Computed values

With WC, we obtain for a (11-20) slab of B3PAsSb (P3m1) (6.8 Å thick layer) (remark: doubtful: it includes the strain energy of another functional's geometry) an E_surf of 1.42 J/m^2.
Calculations on the (111) surface of L12 TaCo3 (Pm-3m) (4.1 Å film) with PET-OMat-S (machine-learned potential) yield an E_surf of 2.35 J/m^2.